First-principles data

compound	symmetry	system	functional	remark	result
HfCoSn	No. 190	neutral tin antisite on the cobalt site (10-fold site), relative to the pure elements, supercell of 36 atoms	WC	doubtful: it includes the strain energy of another functional's geometry	formation energy 1.83 eV
SrLaAg₁₀	No. 47	-	r²SCAN	-	lattice constant a 4.641 Å; lattice constant b 5.655 Å; lattice constant c 9.786 Å
W₂Mo₂Co	No. 8	-	PBEsol+DMFT	-	largest lasting moment of a d shell in the paramagnet 0.951 μB; largest instantaneous moment of a d shell 1.737 μB; mass enhancement of the quasiparticles 1.848
Ag₂WSe₄	No. 121	2D sheet, 2 ML	HSE	-	mean electron effective mass 0.59 m_e
Cu₂AlBSe₄ (100) surface	No. 82	5.4 Å thin film	HISS+SOC	doubtful: the cells may differ in a second way, such as a distortion that only some of them made, so their differences needn't come from the stated change	electron affinity 4.24 eV
SrPd₂In	No. 194	-	GGA-PBEsol	-	volume 23.0 Å³/atom
CdSnZn2Te4	I-4	(100) surface, 9.8 Å film	r²SCAN+rVV10	-	electron affinity 4.29 eV
TeSe₅ (100) surface	No. 5	5.3 Å thin film	HSE06@PBE	-	ionization energy 6.10 eV
InGa3N2As2	R3m	(11-20) surface, 5.4 Å film	HSE12s+SOC	-	ionization energy 5.33 eV
Ca₄AgAu₂Bi	No. 166	-	GGA-PBEsol	-	elastic constant C33 34.36 GPa; elastic constant C44 19.50 GPa; highest zone-centre vibration of the computed cell 198.9 cm⁻¹; energy of mixing from Ca4Ag3Bi and Ca4Au3Bi in the R-3m structure -2.207 meV/atom; Poisson's ratio (Hill average) 0.309; longitudinal speed of sound in a polycrystal 2.912 km/s
CdZn₃Se₃Te	No. 160	neutral zinc-site vacancy, relative to the pure elements, supercell of 32 atoms	HSE	doubtful: it includes the strain energy of another functional's geometry	formation energy 3.90 eV
Y₂CI₂	No. 164	2D sheet, 1 ML	HSE06+D3	-	calculated band gap 1.21 eV